First-principles data

PBEsol+DMFT run on tetragonal Ag₂RhIrCa₄N₂ (I4/mmm, #139) finished: largest paramagnetic-state d-shell local moment at long times = 0.000 μB, maximum equal-time d-shell moment = 1.108 μB, quasiparticle mass renormalization = 1.009